Computed values

[r2SCAN] InGaZnO4 quenched into the amorphous state at 270 K ps⁻¹, O atom (bonded to 1 In and 2 Ga; 2.51 Å from the defect) at interstitial H (charge +1; as a hydroxyl; nearest metals Ga at 2.3 Å, In at 2.5 Å, Ga at 2.5 Å, Zn at 2.6 Å and Ga at 2.7 Å) (remark: not checked against measurements; a learned potential made the glass; without the cell's charged background, about 0.2 eV higher per unit of positive charge; with the core hole its sign may differ): initial-state contribution to the O 1s binding energy shift from the average over O atoms in the defect-free film = 0.39 eV, initial-state contribution to the O 1s binding energy shift, referenced to the same atom with no defect present = 0.12 eV